First-principles data

* Au3Sn2Bi2 (space group C2/m): mBEEF (remark: doubtful: it includes the strain energy of another functional's geometry) energy of formation -0.19 eV per atom
* intermetallic Nb₂Ni₇ (space group C2/m, monoclinic): r2SCAN meta-GGA energy of formation -0.24 eV per atom
* In2Al2BAs5 (space group Cm): r2SCAN meta-GGA energy of formation -0.29 eV per atom
* Sr₂ZnPBi (space group P2₁/m, monoclinic): DFT (PBEsol) energy of formation -0.83 eV per atom
* SnGeS₄ (space group I4̄, tetragonal): PET-MAD-S 1.6+D3(BJ) (machine-learned potential) energy of formation -0.50 eV per atom
* Sc4Rh2CuZn (space group R-3m): r2SCAN+rVV10 (remark: doubtful: it includes the strain energy of another functional's geometry) energy of formation -0.69 eV per atom
* LiCN (space group Pnma, orthorhombic): r2SCAN meta-GGA energy of formation -0.37 eV per atom [lab value: formation enthalpy -121 kJ/mol]
* manganese zirconium tungsten oxide Mn₂ZrWO₈ (space group Cmmm, orthorhombic): HSE06 hybrid DFT (remark: not the ground state) energy of formation -2.34 eV per atom
* manganese rhodium antimonide Mn₂Rh₃Sb (space group P3̄m1, trigonal): r2SCAN meta-GGA energy of formation -0.54 eV per atom
* intermetallic LaY₂Ni₄Zn₂ (space group C2/m, monoclinic): SevenNet-0 (machine-learned potential) energy of formation -0.44 eV per atom
* RbSc₅Te₇Se (space group Cm, monoclinic): SOGGA (remark: doubtful: it includes the strain energy of another functional's geometry) energy of formation -1.25 eV per atom
* intermetallic PtCu₂Ni₄ (space group P1̄, triclinic): r2SCAN meta-GGA energy of formation -0.01 eV per atom
* intermetallic Zr₂TiIr₂In₃ (space group Amm2, orthorhombic): DFT-LDA (remark: doubtful: it includes the strain energy of another functional's geometry) energy of formation -0.60 eV per atom
* NiCuS4 (space group C2/c), sheet, 1 layer: PET-OMat-S (machine-learned potential) (remark: doubtful: it includes the strain energy of another functional's geometry) energy of formation -0.14 eV per atom
* Mn5Fe2 (space group C2/c): r2SCAN meta-GGA (remark: doubtful: it includes the strain energy of another functional's geometry) energy of formation 0.53 eV per atom
* iridium tungsten oxide IrWO₄ (space group I4₁md, tetragonal): DFT (PBEsol) energy of formation -1.38 eV per atom